Ag2Cu3 (space group P42/m), Mn substituting for Cu (next to 6 Ag and 6 Cu), 1 in 18 | DFT (PBEsol) | energy of substitution 0.58 eV
HfNbPt14 (space group Cmmm) | GFN1-xTB (tight binding) (remark: doubtful: it includes the strain energy of another functional's geometry) | E_mix (ref. HfPt7 and NbPt7, both I4/mmm) -60.69 meV per atom
NaPbIrH6 (space group F-43m), Pt substituting for Ir, 1 in 4 | AM05 | computed largest energy gap near the Fermi level 1.519 eV | computed HOMO-LUMO energy gap ΔEHL 0.000 eV
MgLaYAg (space group No. 99) | HSE06 hybrid DFT | average DOS within approximately ±0.2 eV of the Fermi level 0.645 states/eV per atom | mean Fermi velocity ⟨vF⟩ 4.092 10⁵ m/s
Zn2SiO4-V (space group Imma) | HSE06 hybrid DFT | computed largest energy gap near the Fermi level 4.159 eV | computed HOMO-LUMO energy gap ΔEHL 4.159 eV; vs measured: Zn2SiO4 (willemite, R-3): band gap = 5.4 eV
Ge2Si3C3 (space group No. 6), Ga-on-Ge substitution (GaGe) (site 2 of 2), on 1 of 8 sublattice sites | DFT (PBEsol) | average DOS within approximately ±0.4 eV of the Fermi level 0.125 states/eV per atom
ZnAu2F8 (space group No. 14), Mg-on-Zn substitution (MgZn), on 1 of 4 sublattice sites | PBE0 | computed largest energy gap near the Fermi level 4.737 eV | computed HOMO-LUMO energy gap ΔEHL 4.737 eV
Mn2Co2SiGe (space group P-6m2), (11-20) surface, 7.9 Å film | DFT-LDA | magnetic moment per atom 0.94 μ_B/atom
AuAgIn (space group No. 107) | DFT (PBEsol) | lowest optical-branch frequency at the BZ center (negative for an imaginary mode) 95.05 1/cm
Nb5Fe4Si4 (space group No. 87) | HSE06 hybrid DFT | average DOS within approximately ±0.4 eV of the Fermi level 0.426 states/eV per atom
Ti6NiBi2 (space group No. 157) | r2SCAN meta-GGA | lattice constant a 7.341 Å | unit-cell edge length c 3.524 Å
Mg2SiO4 (space group No. 164), Nb-on-Si substitution (NbSi), on 1 of 6 sublattice sites | HSE06 hybrid DFT | computed largest energy gap near the Fermi level 4.134 eV | computed HOMO-LUMO energy gap ΔEHL 1.795 eV | total magnetic moment per cell 1 Bohr magnetons | largest atomic spin magnetic moment 0.762 Bohr magnetons; vs measured: undoped Mg2SiO4 (forsterite, Pnma): optical gap = 7.5 eV (single crystal, onset of absorption, possibly excitonic, band gap may be higher, optical transmission)
YH2Cl (space group P6/mmm) | PET-MAD-S 1.6 (machine-learned potential) (remark: without LO-TO splitting) | highest phonon wavenumber at q = 0 (without LO–TO splitting) 1324 1/cm
Mn2V3O8 (space group No. 12), Bi-on-Mn substitution (Bi_Mn), on 1 of 4 sublattice sites | HSE06 hybrid DFT | average DOS within approximately ±0.4 eV of the Fermi level 0.001 states/eV per atom | total magnetic moment per cell 22 Bohr magnetons | largest atomic spin magnetic moment 4.388 Bohr magnetons
Rh9Co2Zn (space group No. 123), neutral Rh vacancy (VRh) (site 1 of 4), 48-atom supercell, referenced to the pure elements | r2SCAN+rVV10 (remark: doubtful: it includes the strain energy of another functional's geometry) | energy of formation 1.82 eV
4H-Ge (space group P63/mmc), (10-11) surface, 4.2 Å film, hydrogen-capped | r2SCAN meta-GGA | γ (relative to bulk and molecular H2) 0.409 J/m^2
Ba4NaAgLi2Te4F4 (space group No. 121) | HSE06 hybrid DFT | E_mix (ref. Ba2AgLiTe2F2 and Ba2NaLiTe2F2, both P-4m2) 1.751 meV per atom
Al4PAs3 (space group No. 156), Se-on-As substitution (SeAs) (site 2 of 3), on 1 of 12 sublattice sites | r2SCAN meta-GGA | lattice constant a 3.983 Å | unit-cell edge length c 13.01 Å | average distance from the impurity site to the 4 nearest atoms 2.544 Å | change in average atomic volume 0.213 %
PoHgSe2 (space group C2/m), sheet, 2 layers | HSE06+D3 | mean nearest-neighbour (NN) spacing 2.581 Å | thickness d from the bottommost to the topmost atom 6.663 Å | average spacing between adjacent layers 3.953 Å
Ag2CdSiTe4 (space group No. 121) | MACE-MPA-0+D3(BJ) (machine-learned potential) | shear modulus (VRH average) 10.56 GPa | VRH-averaged elastic modulus E 29.34 GPa | C11 52.53 GPa | C12 40.41 GPa | C13 39.34 GPa | C33 51.26 GPa
Sc3PtGa5(10-10) surface (space group No. 189), 5.7 Å slab | r2SCAN meta-GGA | average DOS within approximately ±0.2 eV of the Fermi level 0.961 states/eV per atom
orthorhombic LaTaO4, C-on-O substitution (CO) (site 1 of 4), 12.5% C-doped | HSE06 hybrid DFT | lattice constant a 4.034 Å | lattice constant b 14.68 Å | unit-cell edge length c 5.692 Å | average distance from the impurity site to the 2 nearest atoms 2.087 Å | change in average atomic volume 2.527 %
MgSiO3 post-perovskite (space group Cmcm), Bi substituting for Si, 25% Bi | DD-r2SCANH | computed HOMO-LUMO energy gap ΔEHL 3.458 eV | total magnetic moment per cell 1 Bohr magnetons | largest atomic spin magnetic moment 0.461 Bohr magnetons
VNiGe(010) surface (space group No. 62), 3.6 Å slab | r2SCAN meta-GGA | WF 4.56 eV
Ba3Cr2S6 (space group No. 167), neutral Cr vacancy (VCr) (site 2 of 2), 44-atom supercell, referenced to the pure elements | r2SCAN meta-GGA (remark: not the ground state) | energy of formation 5.60 eV
Mg2Zn8Se2Te3S5 (space group Pm) | SevenNet-l3i5 (machine-learned potential) | volume 24.2 Å³/atom
MnGa2S4 (space group R3m), sheet, 1 layer | r2SCAN meta-GGA (remark: doubtful) | WF 6.03 eV
LaZnGa3 (space group P21/m) | r2SCAN meta-GGA | average DOS within approximately ±0.2 eV of the Fermi level 0.314 states/eV per atom | shear modulus (VRH average) 41.21 GPa | VRH-averaged elastic modulus E 103.6 GPa | νH 0.257 | polycrystalline longitudinal sound velocity 4.269 km/s | aggregate shear-wave velocity VS 2.440 km/s
Mg2CuGa8 (space group Cmmm), Cd substituting for Ga (site 1 of 3), 1 in 24 | r2SCAN meta-GGA | lattice constant a 5.918 Å | lattice constant b 5.943 Å | unit-cell edge length c 10.91 Å | average distance from the impurity site to the 12 nearest atoms 2.999 Å | change in average atomic volume 0.870 %
KGeTaS5 (space group No. 2), Mo-on-Ta substitution (MoTa), on 1 of 6 sublattice sites | SevenNet-0 (machine-learned potential) | energy of substitution 1.55 eV
Nb4WCr3N4 (space group No. 38), neutral N vacancy (VN) (site 3 of 3), 24-atom supercell, referenced to the pure elements | r2SCAN meta-GGA | energy of formation 2.95 eV
RbAg3Se2 (space group No. 12), neutral antisite Ag on the Se sublattice (AgSe) (site 1 of 2), 36-atom supercell, referenced to the pure elements | HSE06 hybrid DFT (remark: doubtful: it includes the strain energy of another functional's geometry) | energy of formation 2.63 eV